{"compound": "HP-clinoenstatite magnesium metasilicate", "method": "DFT-r2SCAN", "electron density of states mass [m_e]": 0.43, "effective density of conduction states at 300 K [per cm³]": 7e+18, "distance to the next conduction band [eV]": 3.11, "hole mass [m_e]": 2.7, "hole density of states mass [m_e]": 5.2, "effective density of valence states at 300 K [per cm³]": 3e+20}